DFT results

compound & space group & case & functional & E_surf [J m⁻²] \\
\hline
rhenium dioxytrifluoride (010) surface & Cmce & - & r²SCAN+rVV10 & 0.11 \\
Mg2Co5B4 (010) surface & Fmmm & - & r²SCAN & 2.03 \\
W11Al4 (1-10) surface & P-1 & - & r²SCAN & 3.09 \\
Ba5In4Te4S7 (010) surface & Imm2 & - & r²SCAN+rVV10 & 0.33 \\
Zr2Au3 (001) surface & P4/nmm & - & GGA-PBEsol & 1.74 \\
cuprite red copper oxide (111) surface & - & - & r²SCAN & 0.83 \\
TlCu2TaS4 & Ama2 & (010) surface & r²SCAN & 0.12 \\
Zn8Se7S & F-43m & (100) surface & r²SCAN & 0.61 \\
Sn15GeS32 (10-11) surface & R-3m & - & r²SCAN & 0.39 \\
Ag2CdSnTe4 (001) surface & I-4 & - & r²SCAN+rVV10 & 0.45 \\
PrCo2Ge2 (116) surface & I4/mmm & ISPIN = 1 & r²SCAN & 1.49 \\
lutetium sesquiselenide (010) surface & Fddd & - & r²SCAN & 0.51 \\